Simulation summary

crystal & space group & method & result \\
\hline
hexagonal CsTe$_2$Y & P6$_3$/mmc & r²SCAN+rVV10 & average volume per atom 38.8 Å^3/atom \\
α-Bi$_5$IO$_7$ & - & r²SCAN+rVV10 & net spin moment 0.00 μB/atom \\
YPt & P63/mmc & BEEF-vdW & average volume per atom 24.2 Å^3/atom \\
hexagonal BaO$_4$ & P6$_3$/mmc & r²SCAN+rVV10 & calculated density 4.68 g cm⁻³; ΔE vs. competing phases 32 meV atom⁻¹; crystal binding energy relative to isolated atoms 4.02 eV/atom; N(E$_F$) 0.08 per eV per atom \\